{"formula": "monoclinic Sr2CaIn2As4", "sg": "C2/m, #12", "case": "(010) surface plane, t_film = 8.5 Å", "xc": "HSE06", "calculated smallest direct gap [eV]": 0.350}
{"formula": "Ta4V9", "sg": "R-3m", "case": "Cr substituting for V (6-fold site), 1 in 36", "xc": "r2SCAN", "density of states within about 0.4 eV of the Fermi level [states/eV per atom]": 1.070}
{"formula": "orthorhombic Cd5ZnSTe5", "sg": "Pmm2, #25", "case": "neutral native Cd interstitial (Cd_i), 24-atom supercell, referenced to the pure elements", "xc": "r2SCAN", "remark": "doubtful", "defect formation energy [eV]": 2.0}
{"formula": "monoclinic Ag4Cu3", "sg": "C2/m, #12", "xc": "PBEsol", "energy of formation [eV/atom]": 0.1}
{"formula": "monoclinic AgGaS2O8", "sg": "C2/m, #12", "xc": "PBEsol", "calculated band gap [eV]": 2.6}
{"formula": "ZrTi4S10", "sg": "P-3m1", "case": "neutral S-on-Ti antisite (site 2 of 2), 45-atom cell, from the pure elements", "xc": "HSE06+D3(BJ)", "remark": "doubtful: it includes the strain energy of another functional's geometry", "defect formation energy [eV]": 5.7}
{"formula": "tetragonal Bi2O2BrI", "sg": "P4mm, #99", "case": "2D form, 1-layer", "xc": "r2SCAN+D3(BJ)", "remark": "doubtful", "ionization energy [eV]": 6.7}
{"formula": "Zr4P3O", "sg": "Cmmm", "xc": "r2SCAN", "density of states within about 0.4 eV of the Fermi level [states/eV per atom]": 0.511}
{"formula": "cubic In3Te4", "sg": "P-43m, #215", "xc": "HSE06", "density of states within about 0.4 eV of the Fermi level [states/eV per atom]": 0.468}
{"formula": "trigonal HgZn5Se3Te3", "sg": "P3m1, #156", "case": "neutral Se vacancy (V_Se) (site 3 of 3), 36-atom supercell, referenced to the pure elements", "xc": "MACE-MPA-0 (machine-learned potential)", "defect formation energy [eV]": 1.8}
{"formula": "monoclinic Li3AlGa2O6", "sg": "Cm, #8", "case": "neutral O vacancy (V_O) (site 3 of 4), 36-atom supercell, referenced to the pure elements", "xc": "MS-PBEl", "remark": "doubtful: it includes the strain energy of another functional's geometry", "defect formation energy [eV]": 4.9}
{"formula": "tetragonal Cu2CdSiSe4", "sg": "I-42m, #121", "case": "S dopant on a Se site (S_Se), on 1 of 16 sublattice sites", "xc": "SevenNet-l3i5 (machine-learned potential)", "substitution energy [eV]": -0.2}
{"formula": "Ni3InSnSe2", "sg": "R-3m", "xc": "rev-vdW-DF2", "density of states within about 0.4 eV of the Fermi level [states/eV per atom]": 0.575}
{"formula": "monoclinic La2Fe2Al2C", "sg": "C2/m, #12", "case": "(010) surface plane, t_film = 6.3 Å", "xc": "HSE06", "density of states within about 0.2 eV of the Fermi level [states/eV per atom]": 0.594}
{"formula": "tetragonal LaInOSe2", "sg": "P4/nmm, #129", "case": "(100) surface plane, t_film = 8.2 Å", "xc": "PBEsol", "surface energy [J/m2]": 0.5}
{"formula": "FeCo2", "sg": "C2/m", "case": "(110) surface, 13.6 Å film", "xc": "PBEsol", "surface energy [J/m2]": 2.9}